Simulation summary

We ran DFT (PBE) on trigonal SrGe₂ and found that its formation energy is -0.49 eV per atom. When Al7Ga2P3As6 (space group Cm) is calculated with PET-MAD-S 1.6 (machine-learned potential), the formation energy is -0.60 eV per atom. When NbC (space group P63/mmc) is calculated with DFT (PBE) (remark: doubtful: it includes the strain energy of another functional's geometry), the formation energy is -0.50 eV per atom. Experiment gives NbC (Fm-3m) a formation enthalpy of -33.2 kcal/mol (298 K). We ran r2SCAN+rVV10 on GaInAlPSb₂ (space group C222₁, orthorhombic) (remark: doubtful: it includes the strain energy of another functional's geometry) and found that its formation energy is -0.28 eV per atom. When Cu₄SrBaO₄ (space group I-4m2, tetragonal) is calculated with r2SCAN meta-GGA, the formation energy is -1.53 eV per atom. We ran MACE-MPA-0 (machine-learned potential) on Sn₃Cd₃Ni₂Ag₂ (space group Pm, monoclinic) and found that its formation energy is -0.03 eV per atom. When GaPN₂O (space group Cm, monoclinic) is calculated with MACE-MPA-0 (machine-learned potential), the formation energy is -0.90 eV per atom. We ran r2SCAN+rVV10 on GaAlFeMnF₁₀ (space group Cm, monoclinic) and found that its formation energy is -3.07 eV per atom.